| Compound | Symmetry | Theory | Position of the reflectivity dip [nm] | Minimum reflectance of the dip [%] |
|---|---|---|---|---|
| ScIr3B4 | P63/m | r2SCAN | 430 | 46 |